DFT results

MgIrSn (P4/nmm) by r2SCAN -> electronic DOS at the Fermi energy 0.39 per eV per atom
Li2MnNpO6 (R3) by r2SCAN -> magnetic moment 0.40 Bohr magnetons per atom
La2CoPN (P21/m) by r2SCAN -> electronic DOS at the Fermi energy 0.37 per eV per atom
Ag2FeSbO6 (P21/c) by r2SCAN+U -> n-type DOS effective mass 9.4 mₑ, effective density of states in the conduction band at room temperature 7.2e+20 cm⁻³, energy difference from the first conduction band to the next with the same spin 0.00 eV, hole effective mass m_h* 8.0 mₑ, hole DOS mass m_dh 8.8 mₑ, VB effective density of states at room temperature 6.6e+20 cm⁻³